According to r2SCAN meta-GGA, K2C2O5 (space group Imm2) has a magnetic moment of 0.0 μ_B/atom.
At the r2SCAN meta-GGA level, Nb3Si (space group I-42m, #121) shows a magnetic moment of 0.0 μ_B/atom.
At the r2SCAN meta-GGA level, BeSiAsP (space group I212121, #24) shows a magnetic moment of 0.0 μ_B/atom.
At the r2SCAN meta-GGA level, BaCu2Ge2 (space group Pnma, #62) shows a magnetic moment of 0.0 μ_B/atom.